According to GGA-PBE, LaSbO4 (Pbcn) has a hole mass (harmonic mean over directions) of 1.341 m_e.
According to GGA-PBEsol, neutral V<sub>Ge</sub> (site 2 of 2) in Zr<sub>3</sub>Ge<sub>3</sub>N<sub>8</sub> (C2) (28-atom cell, chemical potentials of the pure elements) (remark: doubtful: it includes the strain energy of another functional's geometry) has a formation energy of 4.8 eV.
According to PBE+D3(BJ), MoSnS<sub>4</sub> (P2<sub>1</sub>/m) has a formation energy of -0.6 eV/atom.
According to PET-MAD-S 1.6 (machine-learned potential), ordered HgS<sub>0.2</sub>Te<sub>0.8</sub> (Imm2) has a volume of 33 Å³/atom.